Relaxed structures from a DFT study of La on Ti's site at the I2 stacking fault on (0001) in Ti (P63/mmc)

They can include metastable forms and reference structures, such as a clean host or a free molecule. Learned potentials proposed many of the starting structures, and made any amorphous part.

A guest at one site (LaTi119), relaxed in r2SCAN:
120
Lattice="8.8077 -5.0851 0 0 10.1703 0 -1.468 -0.8475 23.2781" pbc="T T T"
Ti 5.836 -3.37 2.267
Ti 4.405 -0.887 2.265
Ti 1.431 -0.827 2.27
Ti 7.373 -0.828 2.265
Ti -0.001 1.653 2.27
Ti 2.971 1.715 2.267
Ti 5.838 1.714 2.265
Ti 4.403 4.199 2.265
Ti 1.434 4.258 2.265
Ti 7.376 4.259 2.269
Ti 0 6.739 2.267
Ti 2.97 6.799 2.265
Ti 7.325 -2.534 4.545
Ti 2.95 0.007 4.546
Ti 5.871 -0.001 4.537
Ti 7.338 2.525 4.546
Ti 1.481 2.551 4.546
Ti 2.935 5.085 4.537
Ti 5.856 5.092 4.546
Ti 1.468 7.611 4.545
Ti 4.395 -2.539 4.634
Ti 4.41 2.546 4.634
Ti -0.001 5.076 4.634
Ti -0.001 0 4.658
Ti 1.609 -0.931 6.83
Ti -0.001 1.859 6.83
Ti 7.197 4.155 6.83
Ti 5.94 -3.431 6.911
Ti 7.273 -0.866 6.902
Ti 4.419 -0.782 6.902
Ti 5.919 1.647 6.902
Ti 2.865 1.654 6.911
Ti 1.532 4.218 6.902
Ti 4.386 4.302 6.902
Ti 2.886 6.732 6.902
Ti -0.001 6.859 6.911
Ti 4.409 -2.547 9.205
La -0.001 -0.001 9.179
Ti 4.396 2.538 9.205
Ti -0.001 5.092 9.205
Ti 7.282 -2.475 9.287
Ti 3.022 0.013 9.289
Ti 5.87 -0.001 9.286
Ti 7.306 2.458 9.287
Ti 1.522 2.611 9.289
Ti 2.934 5.084 9.286
Ti 5.782 5.098 9.287
Ti 1.498 7.543 9.287
Ti 2.931 -1.689 11.609
Ti 5.849 -1.696 11.627
Ti 7.353 0.832 11.627
Ti 4.416 0.867 11.626
Ti 0.003 3.383 11.609
Ti 2.959 3.391 11.626
Ti 5.877 3.393 11.611
Ti 1.456 5.914 11.627
Ti 4.397 5.952 11.627
Ti 7.297 -4.208 11.72
Ti 1.513 0.874 11.723
Ti 0.004 8.423 11.72
Ti 5.849 -3.377 13.983
Ti 1.479 -0.854 13.974
Ti 7.336 -0.858 13.959
Ti 4.397 -0.836 13.965
Ti 0 1.708 13.974
Ti 2.963 1.711 13.977
Ti 5.886 1.695 13.965
Ti 1.474 4.226 13.965
Ti 4.411 4.25 13.965
Ti 7.333 4.234 13.968
Ti 0 6.754 13.983
Ti 2.925 6.782 13.959
Ti 7.339 -4.247 16.305
Ti 2.939 -1.707 16.291
Ti 5.88 -1.686 16.294
Ti 7.338 0.835 16.296
Ti 1.48 0.855 16.304
Ti 4.399 0.853 16.296
Ti -0.009 3.399 16.291
Ti 2.938 3.384 16.296
Ti 5.879 3.394 16.289
Ti 1.48 5.935 16.294
Ti 4.392 5.938 16.296
Ti -0.008 8.48 16.305
Ti 5.871 -3.389 18.597
Ti 1.468 -0.847 18.595
Ti 4.404 -0.847 18.594
Ti 7.34 -0.848 18.618
Ti 0.001 1.695 18.595
Ti 2.937 1.696 18.622
Ti 5.873 1.696 18.595
Ti 1.468 4.237 18.594
Ti 4.405 4.238 18.595
Ti 7.339 4.237 18.619
Ti 0.001 6.779 18.597
Ti 2.936 6.78 18.618
Ti 7.34 -4.216 20.922
Ti 2.936 -1.672 20.918
Ti 5.852 -1.707 20.919
Ti 1.448 0.836 20.923
Ti 4.424 0.837 20.92
Ti 7.34 0.87 20.92
Ti 0.02 3.379 20.918
Ti 2.937 3.413 20.92
Ti 5.852 3.379 20.92
Ti 1.448 5.922 20.919
Ti 4.424 5.922 20.92
Ti 0.019 8.464 20.922
Ti 5.873 -3.391 23.244
Ti 1.467 -0.849 23.244
Ti 4.403 -0.847 23.238
Ti 7.34 -0.847 23.203
Ti -0.002 1.695 23.244
Ti 2.936 1.695 23.205
Ti 5.872 1.696 23.243
Ti 1.468 4.237 23.238
Ti 4.405 4.238 23.243
Ti 7.34 4.238 23.209
Ti -0.001 6.781 23.244
Ti 2.936 6.78 23.203

A guest at one site (LaTi119), relaxed in r2SCAN:
120
Lattice="8.8077 -5.0851 0 0 10.1703 0 -1.468 -0.8475 23.2781" pbc="T T T"
Ti 5.872 -3.39 2.236
Ti 1.452 -0.856 2.234
Ti 4.419 -0.856 2.234
Ti -0.015 1.686 2.234
Ti 5.887 1.686 2.234
Ti 1.468 4.255 2.234
Ti 4.403 4.256 2.234
Ti 0 6.78 2.236
Ti 7.347 -0.852 2.291
Ti 2.936 1.695 2.296
Ti 7.332 4.233 2.292
Ti 2.935 6.789 2.291
Ti 2.935 -0.121 4.494
Ti 1.363 2.602 4.494
Ti 4.507 2.602 4.493
Ti 7.325 -2.569 4.573
Ti 4.432 -2.543 4.572
Ti 0.036 0.021 4.567
Ti 5.834 0.021 4.568
Ti 7.353 2.516 4.573
Ti 2.935 5.042 4.568
Ti 0.014 5.11 4.572
Ti 5.856 5.11 4.573
Ti 1.437 7.628 4.573
Ti 5.87 -3.391 6.934
Ti 1.442 -0.937 6.931
Ti 4.425 -0.938 6.931
Ti 7.33 -0.844 6.9
Ti -0.091 1.717 6.931
La 2.935 1.694 6.921
Ti 5.96 1.719 6.93
Ti 7.347 4.242 6.901
Ti 1.4 4.301 6.931
Ti 4.468 4.302 6.93
Ti -0.001 6.779 6.934
Ti 2.934 6.77 6.9
Ti 4.396 -2.558 9.281
Ti 7.332 -2.534 9.281
Ti 0 0 9.278
Ti 5.867 0.003 9.276
Ti 7.349 2.553 9.28
Ti -0.017 5.086 9.281
Ti 2.936 5.079 9.276
Ti 5.885 5.088 9.28
Ti 1.472 7.617 9.281
Ti 2.939 -0.059 9.399
Ti 1.418 2.575 9.399
Ti 4.45 2.569 9.399
Ti 7.352 -4.227 11.626
Ti 5.858 -1.689 11.616
Ti 1.461 0.843 11.638
Ti 4.413 0.844 11.647
Ti 7.329 0.858 11.625
Ti 2.937 3.4 11.647
Ti 5.896 3.404 11.647
Ti 1.466 5.918 11.616
Ti 4.408 5.918 11.625
Ti 0.016 8.481 11.626
Ti 2.937 -1.719 11.656
Ti -0.02 3.403 11.656
Ti 5.873 -3.378 13.956
Ti 4.414 -0.857 13.975
Ti 1.47 -0.841 13.975
Ti 7.32 -0.845 13.965
Ti 0.007 1.693 13.975
Ti 2.927 1.69 13.981
Ti 5.877 1.711 13.976
Ti 4.42 4.235 13.976
Ti 7.343 4.239 13.966
Ti 1.464 4.251 13.975
Ti 0.011 6.775 13.956
Ti 2.928 6.762 13.965
Ti 7.338 -4.238 16.282
Ti 2.937 -1.697 16.284
Ti 5.875 -1.696 16.301
Ti 1.468 0.848 16.303
Ti 4.406 0.847 16.283
Ti 7.344 0.848 16.281
Ti -0.001 3.392 16.284
Ti 2.937 3.392 16.283
Ti 5.875 3.392 16.305
Ti 1.468 5.936 16.301
Ti 4.406 5.936 16.281
Ti -0.001 8.474 16.282
Ti 5.872 -3.407 18.594
Ti 1.468 -0.866 18.595
Ti 4.388 -0.839 18.595
Ti 7.355 -0.839 18.595
Ti -0.016 1.705 18.595
Ti 2.952 1.704 18.596
Ti 5.872 1.678 18.596
Ti 1.467 4.22 18.595
Ti 4.389 4.247 18.596
Ti 7.356 4.247 18.596
Ti -0.015 6.789 18.594
Ti 2.951 6.789 18.595
Ti 7.34 -4.237 20.919
Ti 2.935 -1.694 20.92
Ti 5.872 -1.695 20.888
Ti 1.468 0.847 20.89
Ti 4.404 0.848 20.919
Ti 7.34 0.848 20.916
Ti 0 3.389 20.92
Ti 2.936 3.39 20.919
Ti 5.871 3.39 20.89
Ti 1.468 5.933 20.888
Ti 4.404 5.933 20.916
Ti 0.001 8.475 20.919
Ti 5.869 -3.363 23.216
Ti 4.429 -0.862 23.213
Ti 7.315 -0.859 23.216
Ti 1.468 -0.818 23.217
Ti 0.026 1.68 23.217
Ti 2.91 1.68 23.217
Ti 5.874 1.722 23.216
Ti 4.428 4.226 23.216
Ti 7.315 4.223 23.213
Ti 1.468 4.266 23.213
Ti 0.022 6.764 23.216
Ti 2.913 6.764 23.216

A guest at one site (LaTi119), relaxed in r2SCAN:
120
Lattice="8.8077 -5.0851 0 0 10.1703 0 -1.468 -0.8475 23.2781" pbc="T T T"
Ti 1.565 -0.903 2.179
Ti 0.001 1.807 2.179
Ti 7.242 4.181 2.18
Ti 5.899 -3.406 2.257
Ti 4.426 -0.845 2.257
Ti 7.327 -0.83 2.257
Ti 2.909 1.679 2.256
Ti 5.863 1.675 2.257
Ti 4.382 4.24 2.257
Ti 1.481 4.256 2.257
Ti 0 6.812 2.257
Ti 2.945 6.76 2.257
Ti 4.416 -2.55 4.602
Ti 7.313 -2.447 4.584
La -0.001 -0.001 4.624
Ti 3.032 -0.025 4.585
Ti 5.871 -0.001 4.587
Ti 4.391 2.535 4.602
Ti 7.268 2.471 4.585
Ti 1.494 2.638 4.585
Ti -0.001 5.099 4.602
Ti 2.935 5.085 4.587
Ti 5.774 5.059 4.585
Ti 1.537 7.557 4.584
Ti 4.421 -0.827 6.948
Ti 7.31 -0.844 6.947
Ti 5.879 1.667 6.948
Ti 1.494 4.242 6.948
Ti 4.383 4.258 6.948
Ti 2.924 6.753 6.947
Ti 5.918 -3.419 6.952
Ti 1.586 -0.918 7.022
Ti 2.886 1.666 6.951
Ti -0.002 1.832 7.022
Ti 7.218 4.167 7.022
Ti -0.002 6.834 6.952
Ti -0.002 -0.001 9.219
Ti 4.396 -2.539 9.253
Ti 7.328 -2.538 9.305
Ti 2.944 0.005 9.304
Ti 5.871 -0.001 9.315
Ti 1.476 2.547 9.304
Ti 4.408 2.545 9.252
Ti 7.338 2.531 9.305
Ti -0.001 5.077 9.253
Ti 2.935 5.085 9.315
Ti 5.861 5.089 9.305
Ti 1.466 7.615 9.305
Ti 7.35 -4.245 11.623
Ti 2.948 -1.703 11.634
Ti 5.865 -1.696 11.635
Ti 1.461 0.843 11.624
Ti 7.347 0.84 11.634
Ti 4.406 0.857 11.633
Ti -0.001 3.405 11.634
Ti 2.945 3.387 11.633
Ti 5.862 3.385 11.635
Ti 1.464 5.928 11.635
Ti 4.401 5.943 11.634
Ti -0.001 8.488 11.623
Ti 5.877 -3.392 13.955
Ti 1.469 -0.847 13.956
Ti 4.404 -0.847 13.959
Ti 7.342 -0.846 13.965
Ti 0.001 1.696 13.956
Ti 2.934 1.694 13.961
Ti 5.873 1.695 13.959
Ti 1.468 4.237 13.959
Ti 4.405 4.239 13.959
Ti 7.341 4.238 13.962
Ti 0.001 6.786 13.955
Ti 2.938 6.782 13.965
Ti 7.341 -4.228 16.281
Ti 2.935 -1.685 16.282
Ti 5.864 -1.7 16.28
Ti 1.461 0.843 16.28
Ti 4.413 0.844 16.282
Ti 7.342 0.858 16.281
Ti 0.008 3.384 16.282
Ti 2.938 3.4 16.282
Ti 5.866 3.387 16.282
Ti 1.46 5.928 16.28
Ti 4.414 5.929 16.281
Ti 0.009 8.472 16.281
Ti 5.874 -3.391 18.593
Ti 1.467 -0.848 18.595
Ti 4.404 -0.848 18.59
Ti 7.34 -0.847 18.572
Ti -0.001 1.694 18.595
Ti 2.936 1.695 18.572
Ti 5.873 1.697 18.594
Ti 1.468 4.238 18.59
Ti 4.406 4.238 18.594
Ti 7.34 4.238 18.576
Ti 0.001 6.783 18.593
Ti 2.936 6.78 18.572
Ti 7.34 -4.261 20.903
Ti 2.938 -1.714 20.899
Ti 5.889 -1.684 20.899
Ti 7.341 0.827 20.897
Ti 1.487 0.858 20.897
Ti 4.387 0.856 20.899
Ti -0.016 3.401 20.899
Ti 2.935 3.371 20.899
Ti 5.893 3.402 20.903
Ti 1.486 5.941 20.899
Ti 4.386 5.944 20.897
Ti -0.02 8.488 20.903
Ti 5.856 -3.38 23.196
Ti 7.34 -0.855 23.235
Ti 1.485 -0.839 23.196
Ti 4.404 -0.847 23.192
Ti 0.016 1.705 23.196
Ti 2.943 1.699 23.235
Ti 5.872 1.677 23.196
Ti 1.468 4.238 23.192
Ti 4.388 4.247 23.196
Ti 0.001 6.762 23.196
Ti 2.929 6.784 23.235
Ti 7.339 4.237 23.254

A guest at one site (LaTi119), relaxed in r2SCAN:
120
Lattice="8.8077 -5.0851 0 0 10.1703 0 -1.468 -0.8475 23.2781" pbc="T T T"
Ti 5.872 -3.391 2.283
Ti 1.446 -0.945 2.284
Ti 4.425 -0.944 2.284
Ti 7.326 -0.84 2.271
Ti -0.095 1.725 2.284
La 2.935 1.695 2.264
Ti 5.967 1.725 2.284
Ti 7.353 4.245 2.272
Ti 1.395 4.304 2.284
Ti 4.477 4.305 2.284
Ti -0.001 6.78 2.283
Ti 2.935 6.764 2.271
Ti 4.41 -2.564 4.612
Ti 7.317 -2.538 4.613
Ti 0.02 0.012 4.617
Ti 5.85 0.011 4.616
Ti 7.361 2.547 4.613
Ti -0.016 5.101 4.612
Ti 2.935 5.061 4.616
Ti 5.887 5.101 4.613
Ti 1.46 7.606 4.613
Ti 2.935 -0.105 4.699
Ti 1.377 2.594 4.699
Ti 4.493 2.594 4.699
Ti 7.347 -0.852 6.937
Ti 2.936 1.695 6.919
Ti 7.332 4.233 6.937
Ti 2.935 6.789 6.937
Ti 5.871 -3.391 6.961
Ti 1.449 -0.857 6.956
Ti 4.421 -0.857 6.956
Ti -0.018 1.683 6.956
Ti 5.887 1.683 6.955
Ti 1.468 4.258 6.956
Ti 4.401 4.257 6.955
Ti -0.001 6.78 6.961
Ti 4.404 -2.545 9.281
Ti 7.334 -2.538 9.281
Ti -0.003 -0.002 9.286
Ti 2.932 0.012 9.278
Ti 5.876 -0.007 9.286
Ti 1.477 2.533 9.278
Ti 4.396 2.538 9.278
Ti 7.337 2.547 9.281
Ti -0.002 5.086 9.281
Ti 2.932 5.092 9.286
Ti 5.874 5.081 9.281
Ti 1.469 7.621 9.281
Ti 7.34 -4.238 11.619
Ti 2.937 -1.693 11.615
Ti 5.874 -1.694 11.633
Ti 1.472 0.85 11.629
Ti 4.402 0.85 11.614
Ti 7.341 0.847 11.619
Ti 0.002 3.39 11.615
Ti 2.937 3.388 11.614
Ti 5.873 3.391 11.629
Ti 1.47 5.934 11.633
Ti 4.404 5.934 11.619
Ti 0 8.476 11.619
Ti 4.39 -0.839 13.95
Ti 5.872 1.679 13.95
Ti 1.469 4.221 13.95
Ti 4.39 4.246 13.95
Ti 5.873 -3.407 13.952
Ti 1.469 -0.863 13.95
Ti 7.356 -0.84 13.951
Ti -0.013 1.704 13.95
Ti 2.951 1.704 13.952
Ti 7.355 4.246 13.952
Ti -0.014 6.789 13.952
Ti 2.951 6.79 13.951
Ti 7.342 -4.235 16.283
Ti 2.936 -1.693 16.283
Ti 5.872 -1.695 16.253
Ti 1.468 0.847 16.255
Ti 4.405 0.848 16.283
Ti 7.341 0.849 16.28
Ti 0.002 3.389 16.283
Ti 2.937 3.391 16.283
Ti 5.872 3.39 16.252
Ti 1.468 5.933 16.253
Ti 4.405 5.933 16.28
Ti 0.003 8.476 16.283
Ti 5.87 -3.364 18.577
Ti 4.428 -0.861 18.574
Ti 7.317 -0.858 18.576
Ti 1.468 -0.819 18.58
Ti 0.025 1.681 18.58
Ti 2.911 1.68 18.578
Ti 5.874 1.721 18.577
Ti 4.427 4.226 18.577
Ti 7.316 4.224 18.573
Ti 1.468 4.265 18.574
Ti 0.021 6.766 18.577
Ti 2.915 6.766 18.576
Ti 7.323 -4.247 20.875
Ti 2.953 -1.706 20.875
Ti 5.88 -1.7 20.929
Ti 1.469 0.848 20.94
Ti 4.421 0.838 20.875
Ti 7.339 0.847 20.872
Ti -0.001 3.41 20.875
Ti 2.936 3.409 20.875
Ti 5.864 3.386 20.928
Ti 1.468 5.942 20.929
Ti 4.403 5.932 20.872
Ti -0.017 8.465 20.875
Ti 1.468 -0.972 23.131
Ti -0.108 1.758 23.131
Ti 3.044 1.757 23.131
Ti 5.852 -3.405 23.213
Ti -1.431 -0.826 23.211
Ti 4.367 -0.826 23.21
Ti 7.343 -0.823 23.214
Ti 5.892 1.68 23.214
Ti 1.468 4.195 23.21
Ti 4.401 4.262 23.214
Ti -0.023 6.77 23.213
Ti 2.959 6.77 23.214

A guest at one site (LaTi119), relaxed in r2SCAN:
120
Lattice="8.8077 -5.0851 0 0 10.1703 0 -1.468 -0.8475 23.2781" pbc="T T T"
Ti 5.903 -3.409 2.305
Ti 4.424 -0.838 2.301
Ti 7.32 -0.835 2.3
Ti 2.904 1.676 2.304
Ti 5.869 1.673 2.301
Ti 4.383 4.247 2.301
Ti 1.486 4.25 2.301
Ti -0.001 6.816 2.305
Ti 2.937 6.757 2.3
Ti 1.569 -0.907 2.383
Ti -0.001 1.812 2.383
Ti 7.237 4.178 2.382
Ti 4.394 -2.539 4.587
Ti 7.322 -2.533 4.634
Ti -0.001 -0.001 4.576
Ti 2.952 0.009 4.635
Ti 5.871 -0.001 4.637
Ti 4.41 2.546 4.587
Ti 7.338 2.523 4.635
Ti 1.484 2.552 4.635
Ti -0.002 5.075 4.587
Ti 2.935 5.085 4.637
Ti 5.854 5.094 4.635
Ti 1.467 7.607 4.634
Ti 5.849 -3.378 6.946
Ti 4.406 -0.872 6.943
Ti 1.443 -0.835 6.941
Ti 7.358 -0.833 6.943
Ti -0.001 1.667 6.941
Ti 2.956 1.707 6.946
Ti 5.848 1.703 6.943
Ti 4.399 4.213 6.943
Ti 1.448 4.252 6.943
Ti 7.362 4.251 6.942
Ti -0.001 6.754 6.946
Ti 2.957 6.789 6.943
Ti 4.403 -2.543 9.285
Ti 7.34 -2.545 9.263
Ti -0.001 0 9.282
Ti 2.933 -0.002 9.263
Ti 5.871 0 9.268
Ti 1.465 2.542 9.263
Ti 4.403 2.542 9.285
Ti 7.339 2.543 9.263
Ti -0.001 5.085 9.285
Ti 2.935 5.084 9.268
Ti 5.872 5.084 9.263
Ti 1.465 7.629 9.263
Ti 7.337 -4.231 11.611
Ti 2.933 -1.69 11.611
Ti 5.874 -1.694 11.612
Ti 1.47 0.849 11.611
Ti 4.408 0.842 11.613
Ti 7.337 0.854 11.613
Ti 0.003 3.385 11.611
Ti 2.933 3.396 11.613
Ti 5.874 3.391 11.612
Ti 1.47 5.934 11.612
Ti 4.409 5.927 11.613
Ti 0.004 8.469 11.611
Ti 5.875 -3.39 13.946
Ti 1.468 -0.848 13.945
Ti 4.405 -0.848 13.942
Ti 7.341 -0.846 13.934
Ti 0 1.695 13.945
Ti 2.937 1.696 13.934
Ti 5.872 1.698 13.946
Ti 1.468 4.239 13.942
Ti 4.407 4.237 13.946
Ti 7.342 4.239 13.936
Ti 0.001 6.783 13.946
Ti 2.937 6.78 13.934
Ti 7.341 -4.259 16.266
Ti 2.938 -1.712 16.262
Ti 5.888 -1.684 16.262
Ti 7.341 0.828 16.26
Ti 1.486 0.858 16.259
Ti 4.389 0.856 16.262
Ti -0.014 3.401 16.262
Ti 2.935 3.373 16.262
Ti 5.892 3.402 16.265
Ti 1.486 5.941 16.262
Ti 4.388 5.943 16.26
Ti -0.018 8.487 16.266
Ti 5.856 -3.38 18.555
Ti 7.341 -0.856 18.599
Ti 1.485 -0.838 18.555
Ti 4.404 -0.847 18.552
Ti 0.017 1.705 18.555
Ti 2.944 1.7 18.599
Ti 5.872 1.677 18.556
Ti 1.469 4.238 18.552
Ti 4.388 4.247 18.556
Ti 7.339 4.237 18.613
Ti 0.001 6.761 18.555
Ti 2.929 6.785 18.599
Ti 7.34 -4.12 20.814
Ti 5.771 3.332 20.816
Ti 0.102 8.417 20.814
Ti 2.957 -1.687 20.896
Ti 5.855 -1.681 20.897
Ti 1.437 0.83 20.894
Ti 4.4 0.826 20.896
Ti 7.34 0.884 20.895
Ti 0.018 3.404 20.896
Ti 2.916 3.398 20.896
Ti 1.472 5.911 20.897
Ti 4.435 5.915 20.895
Ti 5.849 -3.295 23.234
Ti 1.563 -0.876 23.234
Ti 4.404 -0.847 23.235
Ti 7.34 -0.833 23.235
Ti 5.799 1.627 23.234
Ti 2.923 1.688 23.234
Ti 0.022 1.791 23.234
Ti 1.468 4.237 23.235
Ti 4.309 4.209 23.234
La 7.341 4.239 23.235
Ti 0.071 6.713 23.234
Ti 2.949 6.773 23.235
